Computed values

Q: What does OFR2 give for Sn<sub>5</sub>InO<sub>3</sub>F<sub>3</sub>Br<sub>3</sub> in P1, triclinic (middle pair) (remark: doubtful: it includes the strain energy of another functional's geometry)?
A: The E<sub>int</sub> of the pair (< 0 for attraction) is -0.521 eV.

Q: What does vdW-DF2 give for W<sub>3</sub>Mg<sub>6</sub>O<sub>14</sub>N in P1, triclinic (well-separated dopants) (remark: doubtful: it includes the strain energy of another functional's geometry)?
A: The E<sub>int</sub> of the pair (< 0 for attraction) is 0.371 eV.

Q: What does HSE06 hybrid DFT give for W<sub>2</sub>Ir<sub>2</sub>PO<sub>9</sub> in Pm, monoclinic (middle pair) (remark: doubtful: it includes the strain energy of another functional's geometry)?
A: The E<sub>int</sub> of the pair (< 0 for attraction) is -1.083 eV.

Task: estimate the PET-OMat-S (machine-learned potential) result for Rb4Ag2As2SeS7 in P1 (close pair).
Answer: E<sub>int</sub> of the pair (< 0 for attraction) -0.014 eV

Task: estimate the HSE06 hybrid DFT result for PbCa<sub>10</sub>Sb<sub>5</sub> in C2/m, monoclinic (near pair) (remark: doubtful: it includes the strain energy of another functional's geometry).
Answer: E<sub>int</sub> of the pair (< 0 for attraction) -0.130 eV

Q: What does DFT-LDA give for V<sub>7</sub>ZrC<sub>4</sub>S<sub>4</sub> in P-3m1, trigonal (middle pair) (remark: doubtful: it includes the strain energy of another functional's geometry)?
A: The E<sub>int</sub> of the pair (< 0 for attraction) is 0.426 eV.

Q: What does AM05 give for Ga<sub>5</sub>NbSe<sub>9</sub> in P1, triclinic (middle pair) (remark: doubtful: it includes the strain energy of another functional's geometry)?
A: The E<sub>int</sub> of the pair (< 0 for attraction) is 0.002 eV.

Task: estimate the HSE06 hybrid DFT result for Zn<sub>10</sub>S<sub>2</sub>TeSe<sub>7</sub> in C2, monoclinic (middle pair) (remark: doubtful: the cell, or its vacuum, may be too small for this result).
Answer: E<sub>int</sub> of the pair (< 0 for attraction) -0.021 eV

Task: estimate the r2SCAN meta-GGA result for Mg7AlPt4 in C2/m (close pair) (remark: doubtful).
Answer: E<sub>int</sub> of the pair (< 0 for attraction) -0.094 eV

Q: What does HSE06 hybrid DFT give for Ni<sub>7</sub>SiAl<sub>8</sub> in I4/mmm, tetragonal (near pair) (remark: doubtful: it includes the strain energy of another functional's geometry)?
A: The E<sub>int</sub> of the pair (< 0 for attraction) is 0.074 eV.

Q: What does DFT (PBEsol) give for Zn<sub>2</sub>Cu<sub>4</sub>Si<sub>2</sub>TeSe<sub>7</sub> in P1, triclinic (near pair) (remark: doubtful: the reference from which the result counts may be unsound)?
A: The E<sub>int</sub> of the pair (< 0 for attraction) is 0.123 eV.

Q: What does OFR2 give for Ni<sub>11</sub>AsSi<sub>4</sub> in Ama2, orthorhombic (well-separated dopants) (remark: doubtful: it includes the strain energy of another functional's geometry)?
A: The E<sub>int</sub> of the pair (< 0 for attraction) is 0.267 eV.

Q: What does SCAN+rVV10 give for Zr<sub>6</sub>Hf<sub>2</sub>AsP<sub>7</sub> in Fmm2, orthorhombic (near pair) (remark: doubtful: it includes the strain energy of another functional's geometry)?
A: The E<sub>int</sub> of the pair (< 0 for attraction) is -0.002 eV.

Task: estimate the MACE-MPA-0 (machine-learned potential) result for PdB11Si4 in P1 (close pair).
Answer: E<sub>int</sub> of the pair (< 0 for attraction) -1.747 eV

Task: estimate the PET-OMat-S (machine-learned potential) result for Mg<sub>8</sub>C<sub>8</sub>GeN<sub>15</sub> in P1, triclinic (middle pair).
Answer: E<sub>int</sub> of the pair (< 0 for attraction) -2.304 eV

Task: estimate the PET-OMat-S (machine-learned potential) result for Co<sub>7</sub>MnIr<sub>4</sub>W<sub>4</sub> in Cm, monoclinic (near pair).
Answer: E<sub>int</sub> of the pair (< 0 for attraction) 0.054 eV